Computed values

crystal  symmetry  theory  volume per atom [Å³/atom]
orthorhombic BaCu2TiS4  Pbcm  r²SCAN+rVV10  21.7